Simulation summary

## tetragonal Rb2NaZnF6 (No. 139), at the lattice parameters of K2NaZnF6
PBEsol results
bulk modulus: 56 GPa

## Ba4Bi2S (I4/mmm)
PBEsol results
formation energy: -1.21 eV per atom

## rhombohedral Hf2TaSe6 (No. 148), (0001) in-plane biaxial strain of -0.8%
rev-vdW-DF2 results
density of states within about 0.2 eV of the Fermi level: 0.382 states/eV per atom
energy relative to the unstrained cell: 1.451 meV/atom
mean in-plane stress, positive in tension: -1.210 GPa

## tetragonal Y2Ga2Ge2N (No. 139), at the lattice parameters of Y2Sc2Ge2N
MS0 results
density of states within about 0.2 eV of the Fermi level: 0.332 states/eV per atom